Simulation summary

Crystal, System, Method, Remark, ¹⁷O quadrupolar coupling constant C_Q [MHz]
InGaZnO4 with an amorphous structure, "O atom (bonded to 2 In, 1 Ga and 1 Zn; 3.63 Å from the defect) at an O vacancy (charge 0; the missing O was bonded to 3 In and 1 Ga; nearest metals Ga at 1.8 Å, In at 2.0 Å, In at 2.3 Å, In at 2.6 Å and Ga at 3.6 Å)", LAK on r²SCAN geometries, such values missed their lab check; a learned potential made the glass; it may ionize in a larger cell, 3.87